Calculated properties

the aqueous oxidation of the Si-B bond of SiH2(OH)-BH3⁻ (a cluster model of boron-doped silicon) by H2O2 with F⁻, 3 further explicit waters, etchant at 1 mol/L, its parts already together, one-step oxidation; r2SCAN-D4/SMD//B3LYP-D4 (remark: this method missed its lab check; the change with temperature is unreliable; continuum solvation is poor at so high a charge); log10 k (Eyring, per bond, k in s⁻¹, 80 °C, 1 M preassociated etchant) -2.8
AlF₃···Si₂Cl₆ precursor complex on the gas-phase silylation pathway to Al(SiCl₃)F₂ + SiCl₃F, singlet; PW6B95-D3(BJ)//ωB97X-D3(BJ) (remark: not checked against measurements); enthalpy at 298 K with respect to the infinitely separated reactants -57.0 kJ mol⁻¹
cubic AlMo₃ (Pm3̄n), vacancy-assisted tin migration, on Mo's site, paired with a vacancy of Mo, rich limits set by the pure elements or spontaneous vacancies, ignoring other compounds; optB86b-vdW on r2SCAN geometries (remark: the same calculation in r2SCAN missed its lab check; an upper bound; diffusion in real samples may be far faster); Mo-rich activation energy for diffusion via equilibrium vacancies 5.53 eV; Al-rich activation energy for diffusion via equilibrium vacancies 5.22 eV
a free-standing (101) film of 8 cation layers cut from polar orthorhombic (Pca21) HfO2, polar axis c, with 2 × (F⁻ added on the positive face and O replaced by F on the negative face) per 36 Å² cell; PBEsol on r2SCAN+rVV10 geometries (remark: not checked against measurements; it may have no barrier to the lower form; only metastable); vacuum level on the side the polarization points toward minus that on the opposite side 0.50 eV
short-circuited Pt(111)/Hf₀.₅Zr₀.₅O₂(111)/Pt(111) capacitor with the film in the ferroelectric Pca2_1 phase, 6 cation planes thick, ordered alloy, fcc Pt strained to fit the film, abrupt single-domain model, polarization counted from cubic fluorite, with 1/2 O added and 1/2 H added for each outermost cation at its top interface, polarized away from the top interface; r2SCAN+rVV10 (remark: the same calculation in HSE06 missed its lab check; an electrode reconstructed); conduction-band offset from the electrode Fermi level (P away from the interface) 2.93 eV; n-type SBH (polarization into the interface) 2.37 eV; hole barrier height for polarization directed away from the interface 1.66 eV; p-type Schottky barrier with polarisation pointing towards the interface 2.22 eV
extra O atom at an interstitial site near the amorphous Al₂O₃/amorphous SiO₂ interface, 0.5 Å into the amorphous Al2O3 from interface 2, bonded to 1 O + 1 Si at charge +1, bonded to 1 Al + 1 Si at charge -2; HISS (remark: one site in one model; the defect moves or rebonds away from this site; the same calculation in HSE06 missed its lab check); effective correlation energy U_eff at charge state -1 0.10 eV
β-phase Si₃N₄(0001) at coverages of 6.0 NH₂ nm⁻² and 6.0 NH nm⁻², reaction N-Zr(C5H5)(NH2)2* + NH3 → N-Zr(NH2)3* + CpH (co-reactant's ligand exchange; following N-H* + ZrCp(NMe2)3 → N-Zr(C5H5)(NMe2)2* + HNMe2 and then N-Zr(C5H5)(NMe2)2* + NH3 → N-Zr(C5H5)(NH2)(NMe2)* + HNMe2 and then N-Zr(C5H5)(NH2)(NMe2)* + NH3 → N-Zr(C5H5)(NH2)2* + HNMe2; the grafted Zr is bonded to one NH of the surface), 1.50 nm² cell; r2SCAN+rVV10 (remark: this method missed its lab check on barriers; a higher saddle may lie on the way); transition-state energy above the adsorbed reactants 2.08 eV; E(TS) − E(separated reactants) 1.32 eV; reverse energy barrier from the product state before desorption 0.42 eV
monoclinic ZrO2 (P21/c), Fe migration by the interstitial mechanism, path: the lowest for long-range travel within one plane, charge 0; r2SCAN (remark: the supercell may bias an open shell's anisotropy; not checked against measurements); migration energy E_m at ΔV/V_0 = -1.5% (hydrostatic) 2.309 eV; migration energy E_m at ΔV/V_0 = +1.5% (hydrostatic) 2.089 eV; hopping barrier for (001) biaxial strain of -2% 2.468 eV; hopping barrier for (001) biaxial strain of +2% 2.041 eV; migration energy at -1% strain under uniaxial stress along [100] 2.221 eV; migration energy at +1% strain under uniaxial stress along [100] 2.181 eV
bare anatase TiO2(101), ordered monolayer of the carboxylic acid C13H23F3O2 (R-COOH → RCOO* + H*, R = 12,12,12-trifluorododecyl, H* on a surface anion), 2.58 molecules per nm², 1 per cell; rev-vdW-DF2 (remark: this kind of calculation missed its lab check; such changes were mostly too negative); Φ_coated − Φ_uncoated (step in E_vac at zero band bending) -0.90 eV
beta-Ga2O3 (C2/m), Si on Ga's site next to Zn on Ga's site, charge 0, on the Ga site with 4 O at 1.84 to 1.87 Å; r2SCAN (remark: such values missed their lab check); initial-state O 1s core-level binding energy shift relative to the pristine crystal for an atom 3.0 Å from the defect center (higher value of 2 inequivalent site types at that distance) 0.53 eV; initial-state ΔBE(O 1s) vs. defect-free crystal (single atom at r = 3.3 Å from defect center) -0.70 eV; initial-state ΔBE(O 1s) vs. defect-free crystal (single atom at r = 3.6 Å from defect center) 0.00 eV
amorphous In-Ga oxide (In:Ga = 1:5), Ga atom (bonded to 6 O at 1.95 to 2.15 Å), defect-free, quenched sample 8; r2SCAN with semicore states (remark: such values missed their lab check; a learned potential made the glass); NQCC C_Q for Ga-71 -8.4 MHz
reaction Rh(CH2CHCH2)(CO)2* → Rh(CH2CCH2)(CO)2* + H* on Si-terminated MnP-type RhSi(011) (axes b < a < c) precovered with 12.6 H per nm², 1.58 nm² cell; rev-vdW-DF2 (remark: this method missed its lab check on clean surfaces' barriers; the layer rearranges into a higher form than its reference, and a lower one may exist; the barrier may be too low, as DFT didn't follow the whole path); E_TS − E_IS, with the adsorbed reactant as initial state 1.95 eV; E_a,app (from the gas-phase reactant) 0.26 eV; transition-state energy relative to that on the clean surface, both referenced to the gas phase 1.28 eV